nickel cobalt vanadium oxide (NiCoV4O12) in P1, #1 by r2SCAN+U and HSE06 -> static relative permittivity 8.7
lanthanum silver selenide (LaAgSe2) in P2_1/c, #14 by r2SCAN and r2SCAN+rVV10 -> static relative permittivity 18.8
post-perovskite aluminum oxide by r2SCAN meta-GGA -> static relative permittivity 52.1 [measured: Al2O3 (α, R-3c): static permittivity = 10 (ceramic)]
MgGaAlSe4 in I-4 by r2SCAN and r2SCAN+rVV10 -> static relative permittivity 8.0